Calculated properties

| Formula | Symmetry | Case | Theory | Result |
|---|---|---|---|---|
| MgGe2O5 | Pbam | - | an independent-particle absorption spectrum (r2SCAN, shifted to HSE06's gap) | theoretical optical absorption edge minus bandgap 0.54 eV; birefringence at 589 nm 0.043; index of refraction n for 589 nm light 1.84 |
| Y4AgHg3 | I4/mmm | - | Meep, on r2SCAN+rVV10 | extinction ratio of the wire grid at 365 nm 26.6 dB; wire-grid transmission for the passed polarisation at 365 nm 66 % |
| CdNpO4 | C2/m | - | r2SCAN, with HSE06's ε∞ | highest optical phonon frequency for q → 0 including the nonanalytic term 720 cm⁻¹; Δn(0) 1.298 |
| layered LiNbO2 | - | element: Nb | r2SCAN | average screening contribution to the Nb 3d5/2 shift 0.77 eV |
| UCo | I213 | - | r2SCAN | maximum phonon frequency ω_max at the Gamma point (no NAC) 231 cm⁻¹; minimum optical vibrational frequency 38 cm⁻¹; root mean square phonon frequency ω_rms 145.3 cm⁻¹ |
| Mn3CoSi | P213 | (210) surface | r2SCAN | surface energy per unit area 2.1 J/m^2 |
| CaMgSb2 | Pnma | - | r2SCAN | atomic volume 28 A^3/atom |
| Zn2GeSiAs4 | I-4 | - | Boltzmann equation in the hybrid HSE06 | wave-like tunneling fraction of κL at 300 K from the Boltzmann transport equation with HSE06 1.00 %; κL anisotropy (max/min) at 300 K from the HSE06 phonon BTE 1.01; phonon thermal conductivity κph in the direction where it is lowest, from the Boltzmann equation with HSE06 at 300 K 19.16 W/(m K); average fractional linewidth Γ/ω at T = 300 K from the HSE06 phonon BTE 0.50 %; HSE06 lattice thermal conductivity κ_lat at 300 K, averaged over x, y and z 19.22 W/(m K) |
| MnCo | Pm-3m | - | r2SCAN | modulus of elasticity in shear 119 GPa; Young's modulus E 300 GPa |
| RbMnTe2 | I-4m2 | - | r2SCAN | K0 23 GPa |
| Sm2O2(CN2) | P-3m1 | - | r2SCAN | calculated density 5.90 g/cm3; energy relative to competing phases -74 meV per atom |
| Ba4ZrO6 | R-3c | - | r2SCAN | modulus of elasticity in shear 39 GPa; Young's modulus E 101 GPa |